- ordered InTe<sub>0.75</sub>S<sub>0.25</sub> in P6<sub>3</sub>mc, #186, gap: HSE06, wavelength: 2000, height: 310: MPB, on r²SCAN+rVV10 with the gap of HSE06 minimum pitch between two waveguides at 2000 nm 1542 nm